First-principles data

zirconium ruthenium silicide (ZrRuSi) (P-62m), [1-100]–[11-20] shear strain: +6.75% / WC / electronic density of states near the Fermi level (within about 0.2 eV): 0.458 states/eV per atom
tantalum niobium nitride (TaNb2N3) (Cm), [010] axis strained uniaxially by +0.75% / DFT-PBEsol / electronic density of states near the Fermi level (within about 0.2 eV): 0.090 states/eV per atom / strain energy: 0.825 meV per atom / longitudinal stress in uniaxial tension (+) or compression (−): 3.654 GPa
Mn-Cr-Ti compound MnCrTi2 (Fm-3m) / DFT-PBE / electronic density of states near the Fermi level (within about 0.2 eV): 1.613 states/eV per atom / avg. Fermi velocity v_F: 3.352 10⁵ m/s
Ba-Mn-Au compound BaMnAu2 (P4/mmm), biaxial ε_∥ = -0.5%, (110) plane / DFT-PBE / electronic density of states near the Fermi level (within about 0.2 eV): 0.642 states/eV per atom / avg. Fermi velocity v_F: 5.003 10⁵ m/s / electron spin polarization in an energy window around E_F: -43.06 % / largest single-site spin moment (m_max): 4.187 μB
hcp Y (P6_3/mmc) / revPBE / electronic density of states near the Fermi level (within about 0.2 eV): 1.935 states/eV per atom
Hf2P (P-62m), +3% biaxial strain in the (0001) plane, other dimensions held / DFT-PBE / electronic density of states near the Fermi level (within about 0.2 eV): 0.863 states/eV per atom
AgInPCl (P-6m2), pressurized to 2 GPa / rVV10 / electronic density of states near the Fermi level (within about 0.2 eV): 0.503 states/eV per atom / avg. Fermi velocity v_F: 5.424 10⁵ m/s
In-Bi compound In2Bi (P6_3/mmc) / DFT-PBEsol (remark: doubtful) / electronic density of states near the Fermi level (within about 0.2 eV): 0.398 states/eV per atom
Fe-Co-Ni compound Fe4CoNi3 (I4/mmm) / DFT-PBE / electronic density of states near the Fermi level (within about 0.2 eV): 0.772 states/eV per atom / electron spin polarization in an energy window around E_F: -47.43 % / largest single-site spin moment (m_max): 2.707 μB
Ti4CN3 (C2/m), [100] axis strained uniaxially by +1.6% / optB88-vdW / electronic density of states near the Fermi level (within about 0.2 eV): 0.372 states/eV per atom
AlB2-type VB2 (P6/mmm) / optB88-vdW / electronic density of states near the Fermi level (within about 0.2 eV): 0.414 states/eV per atom / avg. Fermi velocity v_F: 4.784 10⁵ m/s
Ta (Fm-3m) / r2SCAN+SOC / electronic density of states near the Fermi level (within about 0.2 eV): 1.168 states/eV per atom / avg. Fermi velocity v_F: 5.628 10⁵ m/s
Li4SnSiP4 (Amm2), at 12 GPa / SCAN / electronic density of states near the Fermi level (within about 0.2 eV): 0.161 states/eV per atom
strontium calcium copper oxide (SrCaCu2O4) (P4/mmm), (001) plane strained biaxially by +1%, remaining dimensions unchanged / PW91 / electronic density of states near the Fermi level (within about 0.2 eV): 0.184 states/eV per atom
Ru-Pt compound Ru3Pt (Pm-3m), in the unit cell of Fe3Pt / rSCAN / electronic density of states near the Fermi level (within about 0.2 eV): 0.880 states/eV per atom / avg. Fermi velocity v_F: 6.838 10⁵ m/s
NbWS3Te (P3m1), -2% biaxial strain in the (0001) plane / PBE+D3(BJ) / electronic density of states near the Fermi level (within about 0.2 eV): 0.429 states/eV per atom / average in-plane stress (tensile positive): -3.821 GPa
MoHf3N4 (R-3m), at 1.5 GPa / vdW-DF-cx / electronic density of states near the Fermi level (within about 0.2 eV): 0.410 states/eV per atom
barium nitride (Ba2N) (R-3m) / r2SCAN+D3(BJ) / electronic density of states near the Fermi level (within about 0.2 eV): 0.527 states/eV per atom / avg. Fermi velocity v_F: 3.121 10⁵ m/s
TaAsCl (R3m), pressurized to 0.5 GPa / DFT-PBEsol / electronic density of states near the Fermi level (within about 0.2 eV): 0.462 states/eV per atom
WNbS2Se2 (P3m1), -1.5% biaxial strain in the (0001) plane / PBE+D3(BJ) / electronic density of states near the Fermi level (within about 0.2 eV): 0.458 states/eV per atom / strain energy: 7.070 meV per atom / average in-plane stress (tensile positive): -3.727 GPa
iridium palladium silicide (IrPdSi2) (Pmn2_1) / DFT-PBEsol / electronic density of states near the Fermi level (within about 0.2 eV): 0.188 states/eV per atom
cobalt palladium silicide (CoPdSi2) (P2_1) / DFT-PBEsol / electronic density of states near the Fermi level (within about 0.2 eV): 0.419 states/eV per atom
MgCu2-type LuAl2, in the unit cell of ScAl2 / DFT (LDA) / electronic density of states near the Fermi level (within about 0.2 eV): 0.624 states/eV per atom
Li2NbBiSe6 (R-3) / DFT-PBEsol / electronic density of states near the Fermi level (within about 0.2 eV): 0.641 states/eV per atom
NiZnNBr (R3m) / PBE+D3(BJ) (remark: not the ground state) / electronic density of states near the Fermi level (within about 0.2 eV): 0.298 states/eV per atom / avg. Fermi velocity v_F: 2.435 10⁵ m/s / electron spin polarization in an energy window around E_F: -17.15 % / largest single-site spin moment (m_max): 1.270 μB
Si2CGe (R3m), biaxial ε_∥ = -1.6%, (0001) plane / DFT-PBEsol / electronic density of states near the Fermi level (within about 0.2 eV): 0.228 states/eV per atom
Sn3Si7 (I-4m2), -1.5% uniaxial strain along [001] / optB88-vdW / electronic density of states near the Fermi level (within about 0.2 eV): 0.133 states/eV per atom
CrTiCN (R3m), biaxial ε_∥ = -3%, (0001) plane / optB88-vdW / electronic density of states near the Fermi level (within about 0.2 eV): 0.703 states/eV per atom / avg. Fermi velocity v_F: 2.171 10⁵ m/s / electron spin polarization in an energy window around E_F: 42.30 %
theta-Ni2Si (P6_3/mmc) / DFT-PBE / electronic density of states near the Fermi level (within about 0.2 eV): 0.559 states/eV per atom
Rb (Im-3m) / rev-vdW-DF2 / electronic density of states near the Fermi level (within about 0.2 eV): 0.878 states/eV per atom / avg. Fermi velocity v_F: 7.427 10⁵ m/s / modulus of rigidity (Hill average): 0.98 GPa / polycrystalline Young's modulus (Hill): 2.76 GPa / second-order elastic constant C11: 4.98 GPa / second-order elastic constant C12: 4.45 GPa [experiment: shear modulus 0.91 GPa (bcc, 298 K), Young's modulus 2.3 GPa, C11 2.89 GPa (single crystal, 298 K), C12 2.5 GPa (bcc, 298 K)]
Ni-Ag-Sn compound Ni5AgSn2 (Amm2), pressurized to 5 GPa / DFT-PBEsol / electronic density of states near the Fermi level (within about 0.2 eV): 0.576 states/eV per atom
VRuSi (F-43m), on the lattice of VNiSi / DFT-r2SCAN / electronic density of states near the Fermi level (within about 0.2 eV): 1.269 states/eV per atom / avg. Fermi velocity v_F: 2.703 10⁵ m/s